DFT results

- Sr2Mg4Sn3Bi (space group P-4m2, tetragonal): DFT (r2SCAN) unit-cell edge length a 4.905 Å, c-axis length 11.96 Å
- Hg2ZnSTe2 (space group P3m1, trigonal), (11-20) facet, 8.7-Å-thick slab: TASK electron affinity χ 3.84 eV
- rhombohedral Bi2Te3 (space group R-3m), Mn substituting for Bi, 1 in 14: r²SCAN+D3(BJ) total magnetic moment per cell 4 μ_B, max. atomic spin moment ms 4.339 μ_B
- TiMoCu (space group P4/nmm), neutral Cu-on-Ti antisite, 24-atom cell, from the pure elements: PET-OMAD-S (machine-learned potential) ΔEf 1.25 eV
- HfZrAs2S2 (space group Imm2), (100) surface, 5.3 Å film: hybrid DFT (HSE06) WF 3.43 eV
- La12PdAuIn4 (space group P-62m): DFT (r2SCAN) (remark: doubtful: the cell and its end members may not have kept one structure) enthalpy of mixing ΔH_mix from the P-62m end members La6PdIn2 and La6AuIn2 -5.295 meV per atom
- Ba5InAl5 (space group P-6m2, hexagonal), gallium-on-aluminum substitution (4-fold site), 1 out of 15: rev-vdW-DF2 (remark: doubtful: it includes the strain energy of another functional's geometry) substitutional energy -0.21 eV
- Mg2Cd3ZnSe6 (space group Cm, monoclinic), neutral missing magnesium atom (site 1 of 2), cell size N_atoms = 36: DFT-LDA (remark: doubtful) total magnetic moment per cell 0.499 μ_B, max. atomic spin moment ms 0.068 μ_B
- Ga6P5As (space group P31m, trigonal), nitrogen-on-phosphorus substitution (site 1 of 2), 1 out of 15: HISS calculated max. energy gap near EF 1.790 eV, calculated E_LUMO − E_HOMO 1.790 eV
- Cd2ZnS3 (space group Pmn21), (010) surface, 12.1 Å film: HSE03 calculated VBM–CBM gap 2.48 eV
- LaRu2Ga2B (space group P4/mmm, tetragonal), neutral missing gallium atom, 24-atom host supercell, chemical potentials taken from the elemental phases: DFT (r2SCAN) ΔEf 2.70 eV
- CaZrP (space group P4/nmm), (100) surface, 10.2 Å film: rVV10 (remark: doubtful: it includes the strain energy of another functional's geometry) γ_surf 1.30 J m⁻²
- Ag5Al7 (space group Pm), neutral Al vacancy (site 1 of 5), 24-atom cell, Al-rich: DFT (r2SCAN) ΔEf 0.53 eV
- Sn2OFBr (space group C2/m, monoclinic): HISS calculated max. energy gap near EF 2.758 eV, calculated E_LUMO − E_HOMO 2.758 eV
- BaGd2PdO5 (space group P4/mbm), Ca substituting for Ba, 1 in 4: hybrid DFT (HSE06) calculated max. energy gap near EF 4.130 eV, calculated E_LUMO − E_HOMO 4.130 eV, total magnetic moment per cell 56 μ_B, max. atomic spin moment ms 6.916 μ_B
- AgAu3Hg2O8 (space group P-1, triclinic): DFT (r2SCAN) average bond length from Au to its 4 closest atoms 2.003 Å